{"compound": "Ba2Zn (110)", "space_group": "I4/mmm, No. 139", "system": "8.6 Å film", "method": "r2SCAN+SOC", "remark": "doubtful: it includes the strain energy of another functional's geometry", "E_surf [J m-2]": 0.41}
{"compound": "CrP2", "space_group": "C2/m", "system": "(100) surface, 10.6 Å film", "method": "r2SCAN+rVV10", "remark": "doubtful: it includes the strain energy of another functional's geometry", "E_surf [J m-2]": 1.79}
{"compound": "CsBeF3 (001)", "space_group": "P212121, No. 19", "system": "6.5 Å film", "method": "SevenNet-0 (machine-learned potential)", "E_surf [J m-2]": 0.13}
{"compound": "TiAu2Cu (110)", "space_group": "P4/mmm, No. 123", "system": "4.2 Å film", "method": "EAM (force field)", "E_surf [J m-2]": 1.23}
{"compound": "Ni4Au3", "space_group": "I4/mmm", "system": "(100) surface, 5.5 Å film", "method": "HSE06", "remark": "doubtful: it includes the strain energy of another functional's geometry", "E_surf [J m-2]": 0.87}
{"compound": "Ca2LaAg2Ge2 (11-20)", "space_group": "R-3m, No. 166", "system": "6.8 Å film", "method": "PET-OMat-S (machine-learned potential)", "E_surf [J m-2]": 0.76}
{"compound": "ordered Mg0.5Zn0.5Sc (110)", "space_group": "P4/mmm, No. 123", "system": "4.7 Å film", "method": "HISS", "remark": "doubtful: it includes the strain energy of another functional's geometry", "E_surf [J m-2]": 1.26}
{"compound": "CaYCu2Ga4 (110)", "space_group": "Amm2, No. 38", "system": "5.3 Å film", "method": "SevenNet-l3i5 (machine-learned potential)", "E_surf [J m-2]": 0.98}
{"compound": "ordered Cd0.8Zn0.2Te (010)", "space_group": "Cm, No. 8", "system": "6.8 Å film", "method": "PET-MAD-S 1.6 (machine-learned potential)", "E_surf [J m-2]": 0.32}
{"compound": "Fe7Co (11-20)", "space_group": "P-6m2, No. 187", "system": "6.1 Å film", "method": "PBEsol", "remark": "doubtful", "E_surf [J m-2]": 3.38}
{"compound": "SrRh2Sn2 (101)", "space_group": "I4/mmm, No. 139", "system": "8.2 Å film", "method": "MS-PBEl", "remark": "doubtful: it includes the strain energy of another functional's geometry", "E_surf [J m-2]": 1.13}
{"compound": "SrScCuTe3 (010)", "space_group": "P21/m, No. 11", "system": "10.5 Å film", "method": "HSE06", "E_surf [J m-2]": 0.55}
{"compound": "Sc2ZrO", "space_group": "P63/mmc", "system": "(10-10) surface, 5.4 Å film", "method": "LDA", "remark": "doubtful: it includes the strain energy of another functional's geometry", "E_surf [J m-2]": 1.79}
{"compound": "Ag2TeI4 (101)", "space_group": "I4/m, No. 87", "system": "11.0 Å film", "method": "r2SCAN+rVV10", "remark": "doubtful: it includes the strain energy of another functional's geometry", "E_surf [J m-2]": 0.16}
{"compound": "RbLiBr2", "space_group": "Immm", "system": "(100) surface, 10.7 Å film", "method": "r²SCAN", "E_surf [J m-2]": 0.26}
{"compound": "Si3C2Ge", "space_group": "Cm", "system": "(010) surface, 7.8 Å film", "method": "PBEsol", "E_surf [J m-2]": 1.39}